First-principles data

Q: What does HSE06 give for substitutional Au on the Zr site in monoclinic ZrO2 in P21/c (charge 0, spin 1/2, about C1 symmetry, nucleus: Zr with 7 O at 2.06 to 2.25 Å, 4.77 Å from the atom with the most spin) (remark: this charge is never the stable one)?
A: The quadrupole coupling eQVzz/h of ⁹¹Zr is -32.1 MHz, the field-gradient asymmetry η is 0.19, the net spin on the atom (in its Voronoi cell) is 0.001 electrons and the net d spin on the atom (in its PAW sphere) is 0.001 electrons.

Task: estimate the HSE06 result for substitutional Ga on the Hf site complexed with substitutional Ga on the Hf site in ordered Hf0.5Zr0.5O2 in Pc (polar orthorhombic phase, Hf and Zr in alternate (001) planes, charge -1, spin 1/2, about C1 symmetry, nucleus: Zr with 7 O at 2.03 to 2.29 Å, 2.19 Å from the atom with the most spin) (remark: this charge is never the stable one; the sign means little, as η is near 1).
Answer: quadrupole coupling eQVzz/h of ⁹¹Zr 28.7 MHz and field-gradient asymmetry η 0.93